PBE+D3 gives wurtzite InN in P63mc (+1% biaxial strain in the (0001) plane) a min. optical phonon freq. at Γ (imag. as negative) of 79.64 cm⁻¹.
PET-OMAD-S (machine-learned potential) gives S2SeZn3 in P3m1, no. 156 ((0001)-plane biaxial strain: +1.5%) a cell volume per atom of 20.7 Å^3/atom.
GGA-PBE gives ordered Zr0.25Ti0.75Si in Pmm2, no. 25 a cell volume per atom of 15.8 Å^3/atom.
GGA-PBEsol predicts that ordered Nb0.5Ta0.5C in P4/mmm, no. 123 has a Debye temperature from elastic wave velocities of 665.0 K.
CHGNet 0.3.0 (machine-learned potential) predicts that CdCo2O3 in Cm, no. 8 has a cell volume per atom of 13.7 Å^3/atom.
HSE06@PBE predicts that GeO4W in Pnna, no. 52 ((010)-plane biaxial strain: +0.5%) has a calculated Eg of 2.43 eV.
GGA-PBE predicts that ordered Ta0.5Nb0.5Co3 in P-6m2, no. 187 ([11-20] axis strained uniaxially by +1.5%) has a c-axis length of 4.133 angstrom, a ρ_calc of 10.81 g/cm^3, a mean nearest-neighbour (NN) spacing of 2.483 angstrom, a shortest Ta–neighbor distance in the first coordination shell of 2.581 angstrom, a first-shell Ta bond distance (max.) of 2.621 angstrom and a strain averaged over the two transverse directions of -0.409 %.
GGA-PBE predicts that 3R-CuLaO2 ((0001)-plane biaxial strain: +0.75%) has an out-of-plane strain normal to (0001) of -0.550 %.